Calculated properties

According to rev-vdW-DF2, a free-standing 2D crystal of TiCrS₄ [P2/m, #10] (thickness of 2 layers) has a cleavage energy Ecl of 0.42 J m⁻².
At the PBE+D3(BJ) level, a free-standing 2D crystal of beta-gallium monoselenide (thickness of 2 layers) shows a cleavage energy Ecl of 0.30 J m⁻².